{"compound": "vanadium mononitride", "space_group": "P-6m2", "system": "using the WN cell parameters", "method": "MACE-MPA-0 (machine-learned potential)", "lowest optical phonon at the zone centre (negative if imaginary) [cm⁻¹]": 288.3}
{"compound": "ZrW5N6", "space_group": "C2/m", "method": "MACE-MPA-0 (machine-learned potential)", "lowest optical phonon at the zone centre (negative if imaginary) [cm⁻¹]": -322.3}
{"compound": "Hf1 N8 Si5", "space_group": "I-4", "method": "PET-MAD-S 1.6 (machine-learned potential)", "lowest optical phonon at the zone centre (negative if imaginary) [cm⁻¹]": 96.84}
{"compound": "O6 Sn1 Sr2 Zr1", "space_group": "I4/m", "method": "MACE-MPA-0+D3(BJ) (machine-learned potential)", "lowest optical phonon at the zone centre (negative if imaginary) [cm⁻¹]": -80.15}